## Nb₈Pd, (001) film, about 14 Å thick ({110} on the underlying cubic axes), with Zr for the outermost Nb
DFT (PBEsol) results
work function: 4.41 eV